{"compound": "ScGaO3", "space_group": "#161", "system": "biaxially strained by -1% in the (0001) plane", "method": "PBE", "strain energy per atom [meV per atom]": 2.775, "mean in-plane normal stress in the tension-positive convention [GPa]": -3.823}